With DFT (r2SCAN), we obtain for the (101) surface of Ti5Ru4Cu (P4/m) (11.1 Å film) a mean distance to the nearest neighbour of 2.524 Å, a distance between the film's outermost nuclei of 10.34 Å and a shortest distance between two atoms of 2.400 Å.
Calculations on a sheet of HfSn2S4Se2 (C2/m) (3 layers) with r2SCAN+D3(BJ) yield a mean distance to the nearest neighbour of 2.595 Å, a height between the outermost atoms of 15.44 Å and a mean spacing of the layers of 6.090 Å.